Q: What does PBEsol on rescaled r2SCAN geometries give for a freestanding [0001]-oriented nanowire, 0.47 nm in diameter, of TaSi<sub>2</sub> (P6<sub>2</sub>22, No. 180) (Ta<sub>3</sub>Si<sub>5</sub> per period, 8 atoms in total)?
A: The N(E<sub>F</sub>) is 0.847 states/(eV atom).

Task: estimate the harmonic transition-state theory on optB88-vdW//rev-vdW-DF2 result for the loss of one H atom from adsorbed SiHF<sub>3</sub> to the Co/Si-terminated CoSi<sub>2</sub>(110) surface, leaving SiF<sub>3</sub>* and H* (remark: the same calculation in rev-vdW-DF2 missed its lab check on barriers; it probably has a faster way to split).
Answer: log10 of the forward rate constant in s⁻¹ at 200 °C 6.3, log10 of the forward rate constant in s⁻¹ at 300 °C 7.3, log10 of the forward rate constant in s⁻¹ at 400 °C 8.0, log10 of the site-normalized backward rate constant in s⁻¹ at unit coverages, 300 °C 2.4 and log10 of the reactive sticking coefficient at 300 °C -5.6